Calculated properties

- a-SiO$_2$ (4.1 OH/nm²), reaction [C2H3O2]* + Ru(chd)(CO)3 → [C2H3O2]Ru(chd)(CO)2* + CO (Ru(chd)(CO)3 = tricarbonyl(1,3-cyclohexadiene)ruthenium) at a full inhibitor layer of acetic acid (bound by AcOH + OH* → C2H3O2* + H2O; 3.4 per nm²), 1.45 nm² supercell, gas pressure 10 Pa: transition-state theory on ωB97M-V//r2SCAN+rVV10 (remark: not checked against measurements; from a constrained structure, not a true saddle; one patch of a glass that a learned potential made; the slab has a lower form; with estimated vibrations) log10 of the rate constant of the reaction from the adsorbed state in s⁻¹ (250 °C) -2.3
- a-Al$_2$O$_3$ (7.2 OH/nm²), reaction [C5H9O2]* + MoCl5 → Cl* + [C5H9O2]MoCl4 at a full inhibitor layer of pivalic acid (bound by tBuCOOH + OH* → C5H9O2* + H2O; 3.6 per nm²), less one molecule per cell,, 1.11 nm² supercell, gas pressure 10 Pa: transition-state theory on optB88-vdW//r2SCAN+rVV10 (remark: not checked against measurements; from a constrained structure, not a true saddle; one patch of a glass that a learned potential made; the slab has a lower form; with estimated vibrations) log10 of the rate constant of the reaction from the adsorbed state in s⁻¹ (400 °C) 2.2
- a-Si$_3$N$_4$ surface bearing 4.3 NH$_2$ groups and 4.3 NH groups per nm², reaction [C5H7O2]* + Ru(EtCp)(dmpd) → dmpd* + [C5H7O2]Ru(EtCp) (Ru(EtCp)(dmpd) = (2,4-dimethylpentadienyl)(ethylcyclopentadienyl)ruthenium) at a full inhibitor layer of acetylacetone (enol) (bound by Hacac + NH2* → C5H7O2* + NH3; 3.4 per nm²), 1.16 nm² supercell, gas pressure 10 Pa: transition-state theory on optB88-vdW//r2SCAN+rVV10 (remark: not checked against measurements; a structure isn't fully relaxed; from a constrained structure, not a true saddle; its edge-sharing tetrahedra may be unusually reactive; one patch of a glass that a learned potential made; the slab has a lower form; with estimated vibrations) log10 of the rate constant of the reaction from the adsorbed state in s⁻¹ (250 °C) -63.6
- bare Ru(0001) surface, reaction HfCp(NMe2)3 → Hf(C5H5)(NMe2)2* + NMe2* (HfCp(NMe2)3 = (cyclopentadienyl)tris(dimethylamido)hafnium) at a full inhibitor layer of 1,2,4-triazole (bound by triazole → C2H3N3*; 3.8 per nm²), less one molecule per cell,, 1.57 nm² supercell, gas pressure 10 Pa: transition-state theory on optB88-vdW//r2SCAN+rVV10 (remark: not checked against measurements; an unconfirmed saddle; with estimated vibrations) log10 of the rate constant of the reaction from the adsorbed state in s⁻¹ (250 °C) -2.2
- a-HfO$_2$ (6.7 OH/nm²), reaction O-H* + Hf(MeCp)2Me(OMe) → O-Hf(MeCp)2(OMe)* + CH4 (Hf(MeCp)2Me(OMe) = methoxo(methyl)bis(methylcyclopentadienyl)hafnium) at a full inhibitor layer of trimethoxy(propyl)silane (bound by Si(nPr)(OMe)3 + H* → SiC5H13O2* + CH4O; 2.5 per nm²), 1.19 nm² supercell, gas pressure 10 Pa: transition-state theory on rev-vdW-DF2//r2SCAN+rVV10 (remark: not checked against measurements; from a constrained structure, not a true saddle; one patch of a glass that a learned potential made; with estimated vibrations) log10 of the rate constant of the reaction from the adsorbed state in s⁻¹ (250 °C) -36.0
- amorphous Si2N2O with 1.7 NH2, 3.4 OH and 3.4 NH per nm², reaction O-H* + PH2(tBu) → O-PH(tBu)* + H2 (PH2(tBu) = (tert-butyl)phosphine), 1.18 nm² cell, gas at 10 Pa: transition-state theory on optB88-vdW//r2SCAN+rVV10 (remark: r2SCAN+rVV10 missed its lab check on sticking probabilities; its edge-sharing tetrahedra may be unusually reactive; one patch of a glass that a learned potential made; the slab has a lower form; with estimated vibrations) log10 of the rate constant of the reaction from the adsorbed state in s⁻¹ (250 °C) -11.4
- bare TiN(100), reaction WF6 → WF6* (between the inhibitors) at a full inhibitor layer of aniline (bound by aniline → C6H6N* + ½ H2; 4.5 per nm²), less one molecule per cell,, 1.78 nm² cell, gas at 10 Pa: transition-state theory on rev-vdW-DF2//r2SCAN+rVV10 (remark: not checked against measurements; from a constrained structure, not a true saddle; the adsorbed precursor is ionized, so this holds only at about one per cell; the top may be a constrained point on the way into the layer; with estimated vibrations) log10 of the rate constant of the reaction from the adsorbed state in s⁻¹ (400 °C) 9.6
- bare W(110) surface, reaction MoCp2H2 → MoH(C5H5)2* + H* (MoCp2H2 = bis(cyclopentadienyl)dihydridomolybdenum) at a full inhibitor layer of acetic acid (bound by AcOH → C2H3O2* + ½ H2; 7.4 per nm²), less one molecule per cell,, 1.48 nm² supercell, gas pressure 10 Pa: transition-state theory on optB88-vdW//r2SCAN+rVV10 (remark: not checked against measurements; from a constrained structure, not a true saddle; its electronic state is in doubt; the inhibitors move aside, over an unknown barrier; with estimated vibrations) log10 of the rate constant of the reaction from the adsorbed state in s⁻¹ (250 °C) -19.2